| Formula | Symmetry | Theory | Remark | Mixing energy relative to CoSn2 and CoPb2 in the I4/mcm structure [meV per atom] |
|---|---|---|---|---|
| Co2Sn3Pb | Fmm2 | HSE06 | doubtful: the cell and its end members may not have kept one structure | 22.39 |
| CoSnPb | Ima2 | SCAN+rVV10 | doubtful: the cell and its end members may not have kept one structure | 26.11 |